According to PET-OMAD-S (machine-learned potential), a sheet of Sc2Ge2S5 (P-3m1) (1 layer) (remark: doubtful: it includes the strain energy of another functional's geometry) has a ΔH_f of -1.15 eV atom⁻¹. At the HSE06@PBE level, the (11-20) face of AlGaN2 (P3m1, #156) (7.9 Å thick film) shows a calculated lowest direct band-gap energy E_dir of 3.267 eV. According to PBE0@PBE, the (10-10) surface of 6H-ZnS (P63mc) (7.8 Å film) has an ionization energy of 6.27 eV. Experimentally, ZnS (phase not stated) has an ionisation energy of 7.5 eV (photothreshold). At the DFT (PBEsol) level, a Hg-for-Li substitution in ferroelectric lithium tantalate (1-in-8 replacement) shows a total spin magnetic moment of the cell of 0.997 μ_B and a highest spin magnetic moment among all atomic sites of 0.383 μ_B. According to DFT (PBE), the (100) face of AgCu2Sn (Pmn2_1, #31) (8.9 Å thick film) has a calculated energy band gap of 0.00 eV. According to DFT (PBEsol), AlNTi2 (P6_3/mmc, #194) has a lattice parameter along the a axis of 2.966 Å and a lattice constant c of 13.53 Å. Experimentally, AlNTi2 (P63/mmc) has a = 2.991, c = 13.619 Å (H phase). According to SevenNet-0 (machine-learned potential), the (010) face of tungsten diphosphide (WP2) (Cmc2_1, #36) (11.1 Å thick film) has a γ_surf of 0.69 J/m^2. According to DFT (PBEsol), AlIn2N6Sc3 (Cm, #8) has an excess enthalpy over a mechanical mixture of Cm ScInN2 and Cm ScAlN2 of 35.18 meV/atom.